Computed values

rev-vdW-DF2 predicts that the reaction Si3H8* → SiH3SiH2SiH2* + H* on Si-terminated tetragonal MoSi2(112) precovered with 5.6 I per nm² (1.24 nm² cell) (remark: this method missed its lab check on clean surfaces' barriers; the surface itself rearranges; the layer rearranges into a higher form than its reference, and a lower one may exist; the barrier may be far too high, as the path may not begin at the reactant's lowest pose; the search may have missed a lower arrangement of the layer) has a reverse activation energy relative to the separately adsorbed products of 1.16 eV.

PBEsol on HSE06 geometries predicts that Fe at an interstitial site in alpha-Ge (at the measured lattice, charge +1, spin 3/2, about C3v symmetry, nucleus: Ge with 4 Ge at 2.44 to 2.49 Å and 1 Fe at 2.92 Å, 2.92 Å from the atom with the most spin, mean of 3 alike) (remark: the isotropic part lacks core polarization) has an a<sub>iso</sub>(⁷³Ge) of -4.00 MHz and an anisotropic ⁷³Ge hyperfine coupling constant b (A∥ = a + 2b) of 0.24 MHz.

DFT-PBEsol predicts that the band of the symmetric C-H stretch of CH3 bonded to Ga (one mode per cell) at the reacting site after the step AlMe2* → AlMe* + Me* (earlier: AlMe3 monomer dissociates at its bond to Me) on bare amorphous InGaZnO4 (1.2 nm² cell) (remark: such values missed their lab check in r2SCAN+rVV10; one small patch, and a learned potential made the glass; the product may have lower forms) has a wave number (harmonic) of 2962 cm^-1.

DFT-PBEsol predicts that the band of the N-H stretch of hydrogen-bonded NH bonded to Hf and Si (one mode per cell) at the reacting site after the step N-H* + HfCl4 → N-HfCl3* + HCl on β-phase Si<sub>3</sub>N<sub>4</sub> (10-10) surface with areal densities of 4.5 NH<sub>2</sub>/nm² and 4.5 NH/nm² (1.3 nm² supercell) (remark: such values missed their lab check in r2SCAN+rVV10; the product may have lower forms) has a wave number (harmonic) of 3231 cm^-1.

PBEsol on HSE06 geometries gives a defect pair of a Mg-for-Al substitution and a Si-for-Al substitution in α-Al<sub>2</sub>O<sub>3</sub> (space group #167) (charge +1, spin 1/2, about C1 symmetry, nucleus: Al with 6 O at 1.83 to 1.98 Å, 1.87 Å from the atom with the most spin) an e²qQ/h of ²⁷Al of -2.56 MHz and a Voronoi spin population of the atom of -0.004 electrons.

r2SCAN+rVV10 gives one O atom on free-standing graphene with a divacancy whose 4 rim atoms each carry one H (remark: a trap on the path costs more to leave; only between two bound sites, not for getting free) a ZPE correction to the sheet-crossing activation energy from the adsorbed state of -0.03 eV.

transition-state theory with Eckart tunneling on r2SCAN-D4//ωB97X-D3(BJ) gives the gas-phase ligand exchange SiH(N(CH<sub>3</sub>)<sub>2</sub>)3 + Si<sub>2</sub>H<sub>6</sub> → SiH<sub>2</sub>(N(CH<sub>3</sub>)<sub>2</sub>)2 + CH<sub>3</sub>N(CH<sub>3</sub>)SiH<sub>2</sub>SiH<sub>3</sub> (remark: not checked against measurements) a log10 k at 100 °C (high-pressure limit, k in cm³ molecule⁻¹ s⁻¹) of -29.2, a log10 k at 200 °C (high-pressure limit, k in cm³ molecule⁻¹ s⁻¹) of -26.4, a log10 k at 300 °C (high-pressure limit, k in cm³ molecule⁻¹ s⁻¹) of -24.5 and a log10 k at 400 °C (high-pressure limit, k in cm³ molecule⁻¹ s⁻¹) of -23.1.

DFT-HSE06 predicts that a defect pair of a Sc-for-Hf substitution and a W-for-Hf substitution in ZrHfO<sub>4</sub> (space group #7) (polar orthorhombic phase, Hf and Zr in alternate (001) planes, charge 0, spin 1/2, about C1 symmetry, nucleus: Hf with 7 O at 2.03 to 2.26 Å, 3.8 Å from the atom with the most spin) (remark: hardly checked against measurements for such a metal; the isotropic part lacks core polarization) has a ¹⁷⁷Hf HFC principal value A<sub>ii</sub> (lowest in magnitude) of 2.57 MHz, an intermediate-magnitude principal value of the ¹⁷⁷Hf hyperfine tensor of 2.70 MHz and a largest-magnitude principal value of the ¹⁷⁷Hf hyperfine tensor of 3.54 MHz.

PBEsol (partly with r2SCAN force constants) + T-matrix and Boltzmann transport gives a Ba-for-In substitution in bixbyite In<sub>2</sub>O<sub>3</sub> (S<sub>6</sub> site of the In sublattice, net charge -1, 1x10^20 defects per cm^3, ignoring scattering by free electrons and holes) (remark: the same calculation in r2SCAN missed its lab check on dopants that give free carriers; rough, as an atom is too loosely held to be harmonic) a κ<sub>lat</sub> at room temperature with the defects modeled as pure mass disorder of 12.7 W/(m·K).

LAK on r2SCAN geometries gives a Zn atom (bonded to 3 O; to 4 O without the defect; 1.87 Å from the defect) at an O vacancy (charge 0; the missing O was bonded to 2 In and 2 Zn; nearest metals In at 1.6 Å, Zn at 1.9 Å, In at 2.2 Å, Zn at 2.7 Å and In at 3.8 Å) in amorphous In-Zn oxide (In:Zn = 5:1) (remark: such values missed their lab check; a learned potential made the glass; it may ionize in a larger cell) a ⁶⁷Zn quadrupole coupling constant (C_Q) of 15.4 MHz.

DFT-r2SCAN gives interstitial H near the interface of Si3N4 on GaN(1-100) (1.3 Å into the amorphous Si3N4 from interface 2, bonded to 1 N at charge +1, bonded to 1 Si at charge -1, Fermi level at the VBM of GaN, against H2 molecules) (remark: one site in one model; not checked against measurements) an E<sub>f</sub> (q = -1) of 3.64 eV.

r2SCAN+rVV10 gives the ligand transfer F* + GeCl4 → Cl* + GeFCl3, which hands Cl to a top Ga atom (originally bonded to 3 F and 2 O) on fluorinated β-phase Ga<sub>2</sub>O<sub>3</sub>(010) with 11.6 F per square nanometre (surface unit cell of 1.37 nm²) (remark: not checked against measurements; the surface is metastable, as it has a lower form) a ΔE<sub>min</sub> of the bound states found relative to the separated reactants of -1.43 eV.

RPBE//r2SCAN+rVV10 gives the reaction Zr(acnac)* + 3 F* → Zr vacancy + ZrF3(acnac)(g) (acnac = 4-iminopent-2-en-2-olate) at a top Zr atom (originally bonded to 6 F) on (100) surface of β-ZrF<sub>4</sub> (surface unit cell of 1.54 nm²) (remark: not checked against measurements) a desorption energy of the etching product of 0.67 eV.

DFT-r2SCAN predicts that Ge on Al's site at the threading mixed (a+c) dislocation in AlN (space group P63mc) (Burgers vector 1/3⟨11-23⟩, line along [0001], glide plane (1-100), lowest core structure found, one defect per 10.0 Å of line) (remark: this method missed its lab check in Si; may not be converged with the cell's size) has a binding energy to the dislocation in charge state +1 (positive = attractive) of 0.53 eV, a binding energy to the dislocation in charge state 0 (positive = attractive) of 2.67 eV and a binding energy to the dislocation in charge state -1 (positive = attractive) of 4.06 eV.

r2SCAN+rVV10 on rev-vdW-DF2 geometries predicts that an ordered monolayer of the thiol C12H26S (R-SH → RS* + ½ H2, R = dodecyl) on bare WC(0001), ending in W (4.55 molecules per nm², 1 per cell) (remark: this kind of calculation missed its lab check; such changes were mostly too negative) has a work function change upon coating of -2.55 eV.

r2SCAN+rVV10 gives a surface Ta atom (bonded to 10 Ta, and to Cl and Hf of the adsorbate; 0.1 Å below the adsorbate-free surface's top heavy atom; one of 2 alike) beside intact adsorbed HfCl4 on bare (110)-oriented tantalum surface (adsorption density 0.81 nm⁻²) (remark: partly dissociated, with a bond stretched by over 18%) a smallest bond length d(Ta–Ta) of 2.73 angstrom, an upper end of the Ta–Ta bond-length range of 3.30 angstrom, a substrate–adsorbate bond distance d(Ta–Cl) of 2.61 angstrom and a substrate–adsorbate bond distance d(Ta–Hf) of 2.76 angstrom.

r2SCAN+rVV10//rev-vdW-DF2 gives Co(CH<sub>3</sub>C(O)CC(CH<sub>3</sub>)O)* dissociating to Co* + CH<sub>3</sub>C(O)CC(CH<sub>3</sub>)O* on CoSi<sub>2</sub>(110) terminated by both Co and Si (remark: this method puts whole depositions too far uphill; the surface itself rearranges) a reaction energy with each species adsorbed separately of -0.53 eV.

DFT-r2SCAN predicts that a defect pair of a Ge-for-Si substitution and an O-for-C substitution in 4H-SiC (ground-state configuration in each charge state) (remark: its two charges lie on unlike sites or axes; not checked against measurements) has a donor level (0/+) above E<sub>v</sub> of 1.78 eV, a pressure coefficient of the (+1/0) transition level relative to the valence band maximum of 9 meV/GPa and a ∂(E<sub>CBM</sub> − ε(+1/0))/∂P of -7 meV/GPa.

r2SCAN with semicore states gives an O atom (bonded to 2 In and 1 Ga at 1.82 to 2.13 Å) in amorphous In-Ga oxide (In:Ga = 3:1) (defect-free, quenched sample 7) (remark: such values missed their lab check; a learned potential made the glass) a C_Q(¹⁷O) of 5.40 MHz.

ωB97M-V/C-PCM//B3LYP-D4 predicts that the aqueous cleavage of the Ge-O bond of Ge(GeH3)3-OH (a cluster model of germanium) by acid hydrolysis with H3O⁺ (3 further explicit waters, etchant at 1 mol/L, associative path) (remark: this method missed its lab check) has a complexation free energy at 25 °C (reactant complex minus separated reactants) of 26.9 kJ/mol, a relative Gibbs energy of TS1 (Ge-O bond forming and H transfer, 25 °C, separated reactants taken as zero) of 40.0 kJ/mol, a ΔG(INT) vs. separated reactants (adduct, 25 °C) of 24.0 kJ/mol and a ΔG of the product complex vs. separated reactants (25 °C) of 24.0 kJ/mol.

r2SCAN+rVV10//rev-vdW-DF2 predicts that the reaction Ir(C2H4)2(acac)* + O* → Ir(C2H4)2* + CH3C(O)2CHC(CH3)O* on Ir(100) (acac: acetylacetonate) (remark: this method puts whole depositions too far uphill; a bond is so stretched that an adsorbate may be little more than its pieces) has a reaction energy with each species adsorbed separately of -0.94 eV.

DFT-r2SCAN gives the 36 Zn atoms in amorphous gallium-zinc oxide (1:1 Ga:Zn) (quenched sample no. 8, free of defects) (remark: not checked against measurements; a learned potential made the glass) an average initial-state chemical shift in Zn 1s binding energy for the 29 sites that are 4-fold coordinated by oxygen, referenced to the mean over all zinc sites of 0.09 eV and an average initial-state chemical shift in Zn 1s binding energy for the 7 sites that are 5-fold coordinated by oxygen, referenced to the mean over all zinc sites of -0.38 eV.

DFT-PBEsol gives a kink in a step parallel to the [1-11] direction on the (110) facet of AlRu (space group #221) (no reconstruction, vicinal (6 5 -2) cell with kinks every 8.6 Å along the step and 8.0 Å terraces, kink holding 0.5 more Al atoms than bulk plus terraces) (remark: may include a rearrangement that the flat terrace's cell can't make) a reduction in kink energy due to relaxation of -43 meV.

HSE06 ΔSCF on r2SCAN+rVV10 geometries gives an F atom (bonded to Xe) of intact adsorbed XeF2 on non-crystalline HfO<sub>2</sub> carrying 6.7 fluorine atoms per nm² of surface (adsorption density 0.84 nm⁻²) (remark: not checked against measurements; one small patch, and a learned potential made the glass; the surface is metastable, as it has a lower form; at best metastable, as a reacted form is lower; less sure, as electrons probably drifted into a level that the hole pulls down) an E<sub>B</sub>(F 1s) − E<sub>B</sub>(F 1s, F bonded to Xe in XeF<sub>2</sub> gas) of -0.13 eV.

transition-state theory with Eckart tunneling on r2SCAN-D4//ωB97X-D3(BJ) gives the gas-phase reaction HfCl4 + Si(OH)3(Si(OH)3) → Hf(Si(OH)3)Cl3 + SiCl(OH)3 (second reactant: a molecular model of an oxygen vacancy, which is an Si-Si bond; surface modeled: silica) (remark: not checked against measurements; the pair has a much lower bound form, so the molecule may stay on the site instead; another of the model's groups binds in the highest saddle, which may lie too low; a lower saddle may exist; the pair may be trapped as a complex) a log10 k at 100 °C (high-pressure limit, k in cm³ molecule⁻¹ s⁻¹) of -25.0, a log10 k at 200 °C (high-pressure limit, k in cm³ molecule⁻¹ s⁻¹) of -23.1, a log10 k at 300 °C (high-pressure limit, k in cm³ molecule⁻¹ s⁻¹) of -21.9 and a log10 k at 400 °C (high-pressure limit, k in cm³ molecule⁻¹ s⁻¹) of -21.0.

RPBE//rev-vdW-DF2 predicts that SiH2I2 adsorbed on Si-terminated IrSi(011) (axes b < a < c) precovered with 4.4 PF3 per nm² (1.57 nm² cell) (remark: the same calculation in rev-vdW-DF2 missed its lab check on clean surfaces) has an energy of adsorption (negative = exothermic) of 0.20 eV.

B3LYP-D4/C-PCM predicts that the first intermediate in the aqueous cleavage of the Ge-O bond of Ge(OH)3-OSiH3 (a cluster model of SiGe's oxide) by water (2 further explicit waters, in pure water, associative path; at this point: adduct) has a Ge-O bond distance (bond to the leaving group) of 1.833 angstrom.

r2SCAN molecular dynamics predicts that the recoil ejection of SiCl from the surface of H-terminated Si<sub>0.5</sub>Ge<sub>0.5</sub>(100)-(2×1), one H per dimer atom, with Cl replacing H at 3.3 nm⁻² (9.558 eV outward normal kick, whole SiCl moiety, anchored by 2 Si-Si and 1 Si-Ge back-bonds, Si 2.00 Å below the highest atom, 1.22 nm² cell, 0 K, 1 trajectory) has a ΔE<sub>pot</sub> at 9.69 fs of 0.90 eV, a ΔE<sub>pot</sub> at 20.1 fs of 2.60 eV, a ΔE<sub>pot</sub> at 33.47 fs of 4.53 eV, a ΔE<sub>pot</sub> at 48.68 fs of 5.78 eV, a ΔE<sub>pot</sub> at 64.08 fs of 6.34 eV and a ΔE<sub>pot</sub> at 86.08 fs of 6.39 eV.

transition-state theory with Eckart tunneling on PW6B95-D3(BJ)//ωB97X-D3(BJ) gives the reaction of NbF<sub>5</sub> with PH<sub>3</sub> to form Nb(PH<sub>2</sub>)F<sub>4</sub> and HF in the gas phase (remark: the same calculation in ωB97M-V missed its lab check on rates) a log10 k at 100 °C (high-pressure limit, k in cm³ molecule⁻¹ s⁻¹) of -30.2, a log10 k at 200 °C (high-pressure limit, k in cm³ molecule⁻¹ s⁻¹) of -26.6, a log10 k at 300 °C (high-pressure limit, k in cm³ molecule⁻¹ s⁻¹) of -24.2 and a log10 k at 400 °C (high-pressure limit, k in cm³ molecule⁻¹ s⁻¹) of -22.5.

r2SCAN+rVV10//rev-vdW-DF2 predicts that the reaction Cu(hfac)2(g) + 4 H2O(g) → Cu(s) + Hhfac(g) + 3 CO2(g) + C2H2(g) + 6 HF(g) (Hhfac: hexafluoroacetylacetone (enol), hfac: hexafluoroacetylacetonate) (remark: this method missed its lab check, putting depositions too far uphill) has a reaction energy (electronic) of 0.53 eV, a reaction free energy at 200 °C with each gas at 1 bar of -4.18 eV, a reaction free energy at 300 °C with each gas at 1 bar of -5.08 eV and a reaction free energy at 400 °C with each gas at 1 bar of -5.98 eV.

harmonic transition-state theory on RPBE//rev-vdW-DF2 gives the surface reaction Ru(CH<sub>2</sub>CHCHCH<sub>2</sub>)(CO)<sub>3</sub>_ads → Ru(CH<sub>2</sub>CHCHCH<sub>2</sub>)(CO)<sub>2</sub>_ads + CO_ads over Ru(0001) (remark: a ligand is bound by another atom than usual) a log10 of the forward rate coefficient in s⁻¹ at 200 °C of 7.0, a log10 of the forward rate coefficient in s⁻¹ at 300 °C of 8.3 and a log10 of the forward rate coefficient in s⁻¹ at 400 °C of 9.1.

TASK gives interstitial hydrogen close to the interface of a-HfO<sub>2</sub> on 1L WS<sub>2</sub> (0.4 Å deep on the ML WS<sub>2</sub> side of interface 1, +1 charge state bonded to 1 O, -1 charge state bonded to 1 Hf) (remark: one site in one model; its depth differs with its charge; the same calculation in HSE06 missed its lab check) an effective Hubbard correlation energy U of the defect at charge 0 of -3.32 eV.